DFT results

- monoclinic Mg2Pd2Ga3 (C2/m): r2SCAN+SOC enthalpy of formation -0.5 eV/atom
- YPd3Al2 (P63/mmc), neutral Al vacancy, 36-atom cell: r²SCAN average nearest-neighbor outward relaxation at the defect site -0.030 Å, maximum displacement of a host atom from its unrelaxed position 0.222 Å
- CoNiCu (P4/nmm), (100) surface, 4.9 Å film: LDA vacuum work function 4.4 eV
- MgAuSb (F-43m), (110) surface, 9.1 Å film: HSE06 (remark: doubtful: it includes the strain energy of another functional's geometry) surface energy γ 0.7 J m⁻²
- W4C3 (I4/mmm): r²SCAN density of states within about 0.4 eV of the Fermi energy 0.382 states/eV per atom
- hexagonal TiNbCAs (P6_3mc), neutral As_i center, 32-atom supercell: rVV10 density of states within about 0.4 eV of the Fermi energy 0.359 states/eV per atom
- orthorhombic Fe5Ag2Pt2Ni (Pmm2): PET-OMat-S (machine-learned potential) enthalpy of formation 0.1 eV/atom
- Au5Sn (R32), Re substituting for Sn, 1 in 4: TM density of states within about 0.4 eV of the Fermi energy 0.429 states/eV per atom
- rhombohedral Ca2PtNi3 (R-3m): HSEsol density of states within about 0.4 eV of the Fermi energy 0.434 states/eV per atom
- La2Pt3InGa4 (C222), Pb substituting for Ga (site 1 of 3), 1 in 12: PBEsol density of states within about 0.4 eV of the Fermi energy 0.532 states/eV per atom
- monoclinic ordered Ba0.5Sr0.25Ca0.25Te (P2/m), As_Te center (next to 3 Ba, 2 Ca and 1 Sr), 12.5% As substitution: MN15 (remark: doubtful) calculated width of the largest electronic gap close to EF 2.350 eV
- CaSb (P-62m), neutral Ca interstitial, 36-atom cell, Sb-rich: r²SCAN (remark: doubtful: the cell's symmetry or starting geometry may have kept it from a lower structure) formation energy 1.3 eV
- corundum-type Ti2O3 (R-3c): PBEsol+DMFT largest persistent d-electron local moment in the paramagnet 0.159 μB, largest instantaneous d-shell magnetic moment 1.329 μB
- InHBr (C2/m), (110) surface, 12.7 Å film: optB88-vdW (remark: doubtful: the cells may differ in a second way, such as a distortion that only some of them made, so their differences needn't come from the stated change) electron affinity (EA) 3.3 eV
- tetragonal Cd3Se2Te (I-4m2), neutral Cd_i center, 30-atom supercell, referenced to the pure elements: HSE06 formation energy 2.4 eV
- tetragonal BaRuIrGe2(100) slab (I-4m2), d_slab = 8.5 Å: r²SCAN mean NN distance 2.562 Å, film thickness measured between the outermost atomic centers 6.849 Å, minimum distance between any two atoms 2.320 Å
- tetragonal MnPt2Al(110) slab (P4/mmm), d_slab = 8.0 Å: PBEsol (remark: not the ground state; doubtful) density of states within about 0.2 eV of the Fermi energy 0.502 states/eV per atom
- orthorhombic Mg3Pd5AuZn3 (Imm2): PBEsol cell volume per atom 15 Å^3/atom
- tetragonal PtAg8 (I4/mmm): LDA calculated electronic band gap 0.0 eV
- monoclinic Ca3Pd2Au7(100) slab (C2/m), d_slab = 13.5 Å: MS0 density of states within about 0.2 eV of the Fermi energy 0.384 states/eV per atom
- orthorhombic ordered CdSe0.5Te0.5(110) slab (Pmn2_1), d_slab = 8.0 Å: PBEsol electron affinity (EA) 4.4 eV
- monoclinic Sn3PtS5Se3 (Pm), Te_S center (site 1 of 5), 1 out of 10: rVV10 substitution energy 0.8 eV
- Pd4Si, slab model of the (101) surface, thickness ≈ 9 Å, Pt substituted for the outermost Pd: HSE06 density of states within about 0.2 eV of the Fermi energy 0.301 states/eV per atom
- corundum-type diindium trisulfide, Pt_In center, 1 out of 12: LDA (remark: doubtful: it includes the strain energy of another functional's geometry) substitution energy 1.3 eV
- NaTi5Se8 (C2/m), neutral Se vacancy (site 4 of 4), 28-atom cell, from the pure elements: LDA (remark: doubtful: it includes the strain energy of another functional's geometry) formation energy 2.9 eV
- La4Pt3Au (Pmm2), neutral La vacancy (next to 7 Pt), 32-atom cell: r²SCAN average nearest-neighbor outward relaxation at the defect site 0.182 Å, maximum displacement of a host atom from its unrelaxed position 0.367 Å
- α′-Ag3In (Pm-3m), Pd substituting for In, 1 in 8: r²SCAN cell parameter a 4.169 Å, mean dopant-site bond length (CN = 12) 2.909 Å, relative change in volume per atom -1.132 %
- wolframite-type nickel(II) molybdate, Lu_Mo center, 1 out of 8: optPBE-vdW (remark: not the ground state; doubtful: it includes the strain energy of another functional's geometry) substitution energy -0.3 eV
- layered perovskite dipotassium tetrafluorozincate(100) slab, d_slab = 10.2 Å: HSE06 calculated minimum direct energy gap 6.535 eV
- monoclinic Ag3BiTe4 (C2/m): PBEsol density of states within about 0.4 eV of the Fermi energy 0.419 states/eV per atom
- 4Ha-niobium(IV) selenide, Si_Se center (site 4 of 4), 12.5% Si substitution: PBEsol+DMFT largest persistent d-electron local moment in the paramagnet 0.278 μB, largest instantaneous d-shell magnetic moment 1.737 μB
- trigonal Pu2TaRh9(0001) slab (P-3m1), d_slab = 20.4 Å: LDA vacuum work function 4.3 eV